Simulation summary

Calculations on a Ga monovacancy paired with a S-for-O substitution in beta-Ga2O3 (charge 0, spin 1/2, on the Ga site with 4 O at a mean 1.84 Å and the O site with 3 Ga at a mean 1.87 Å, about C1 symmetry, nucleus: O with 3 Ga at 1.83 to 1.99 Å, 3.14 Å from the atom with the most spin) with PBEsol on HSE06 geometries (remark: a lower, rearranged state exists) yield a ¹⁷O A_iso of -4.20 MHz, an axial component of the ¹⁷O hyperfine tensor, (A∥ − A_iso)/2 of -4.46 MHz, a ¹⁷O nuclear quadrupole coupling e²Qq/h of 5.07 MHz and an atomic spin population (Voronoi partitioning) of 0.028 electrons. With r2SCAN molecular dynamics, we obtain for the recoil ejection of F from the surface of bixbyite In2O3(111) fluorinated with 3.4 bridging F per nm² (primary knock-on atom F in the topmost position, 2 F–In bonds to the slab, directed along the normal toward vacuum, 1.78 nm² cell, 0 K) (remark: not checked against measurements; the fragment may still share charge with the slab where its flight was stopped; from the kinematics of one elastic head-on hit from behind, so not a sputtering threshold) a min. He ion impact energy for threshold recoil of 8.89 eV, a min. Ne ion impact energy for threshold recoil of 5.12 eV, a min. Ar ion impact energy for threshold recoil of 5.85 eV, a min. Kr ion impact energy for threshold recoil of 8.48 eV, a min. Xe ion impact energy for threshold recoil of 11.6 eV and a knock-on threshold (incident electron energy) of 42.5 keV. Calculations on a Sc-for-Hf substitution paired with a Lu-for-Hf substitution in baddeleyite-type HfO2 (charge -1, spin 1/2, about C1 symmetry, nucleus: Lu with 7 O at 2.14 to 2.33 Å, part of the defect, 2.24 Å from the atom with the most spin) with PBEsol on HSE06 geometries (remark: this charge is never the stable one) yield an atomic spin population (Voronoi partitioning) of 0.011 electrons. With r2SCAN+rVV10, we obtain for WCl5(ads) on Si0.5Ge0.5(100)-(2×1)-Cl, with two Cl per dimer, one on each atom (adsorbed as the whole molecule, 0.82 per square nanometre) (remark: not checked against measurements; one random arrangement of the alloy) an adsorption energy, negative when adsorption is favourable of -0.40 eV. Calculations on F-doped amorphous In-Ga-O (one F_O, In:Ga = 1:2) (at an O site with original Ga–O bond lengths of 1.87, 1.88 and 2.04 Å) with HSE06 (relaxed in HSE06) (remark: a learned potential made the glass; not checked against measurements; one site in one model; includes a lasting rearrangement of the glass) yield a Fermi level, counted upwards from the conduction band minimum, at which the ion takes two electrons and parts into a neutral O vacancy and a distant ion (charge +1) of 0.64 eV. With RPBE//rev-vdW-DF2, we obtain for N2H4* dissociation to 2 NH2* on Rh(100) (remark: not checked against measurements) a reaction energy at infinite separation of the adsorbed species of -1.78 eV. Calculations on an ordered monolayer of the carboxylic acid C7H6O2 (R-COOH → RCOO* + ½ H2, R = phenyl) on unmodified TiC (100) surface (packing density 3.57 molecules/nm², 1 per supercell) with r2SCAN+rVV10 on rev-vdW-DF2 geometries (remark: not checked against measurements) yield an energy of reaction per attached molecule starting from the unfunctionalised substrate and the gas (negative if downhill) of -1.38 eV and a bare-substrate work function of 4.56 eV. Calculations on Mo substituting for Al at the Σ9 (221)[1-10] symmetric tilt grain boundary in CsCl-type NiAl (most stable site, one solute atom per 0.74 nm²) with r2SCAN yield a nearest Ni neighbour distance from the Mo solute of 2.47 Å, a nearest Al neighbour distance from the Mo solute of 2.65 Å, a Bader charge of the Mo solute of 0.15 e, a Hirshfeld-projected local moment on the Mo impurity atom of 0.00 Bohr magnetons and a Mo solute Voronoi volume of 13.3 Å^3. Calculations on the band of the rock of CH3 bonded to N (the 3rd highest in wavenumber of 3 such; 6 modes per cell) at the reacting site after the step O-H* + Hf(NMe2)4 → O-Hf(NMe2)3* + HNMe2 on (0001) surface of β-Si3N4 bearing 6.0 OH and 6.0 NH per square nanometer (1.5 nm² surface cell) with rev-vdW-DF2 (remark: not checked against measurements; the product may have lower forms) yield an IIR per cell (E ⊥ surface) of 7.1 km/mol. With RPBE//rev-vdW-DF2, we obtain for the reaction Si2H6* → SiH3SiH2* + H* on Si-terminated IrSi(011) (axes b < a < c) precovered with 4.4 PF3 per nm² (1.57 nm² cell) (remark: the surface itself rearranges; a bond is so stretched that an adsorbate may be little more than its pieces; the saddle has no imaginary mode on a rigid slab; the top lies below the separated reactants or products) an Ea,rev (from separately adsorbed products) of -0.09 eV. With HSE06 on r2SCAN geometries, we obtain for a Zn atom (bonded to 4 O; 3.27 Å from the defect) at an O vacancy (charge 0; the missing O was bonded to 3 In and 1 Zn; nearest metals In at 1.9 Å, Zn at 2.3 Å, In at 2.4 Å, In at 2.5 Å and Zn at 2.8 Å) in amorphous multicomponent oxide with In, Ga and Zn cations in a mole ratio of 2:1:3 (remark: such values missed their lab check; a learned potential made the glass; it may ionize in a larger cell; the sign means little, as η is near 1) a ⁶⁷Zn quadrupolar coupling constant C_Q of 24.9 MHz. Calculations on the reaction Ga-O + HBr → Ga-Br + H-O of one molecule with one Ga-O bond in vitreous InGaZnO4 (at one 1.91 Å bond picked for a low product, with the attacked Ga bonded to 5 O, and the leaving O to 3 Ga at angles of 125° and 131° to the bond, before the molecule comes) with r2SCAN+rVV10 (remark: a learned potential made the glass) yield a Bader effective charge of the Ga being attacked of 1.95 e and a partial charge (Bader) on the leaving O of -1.31 e.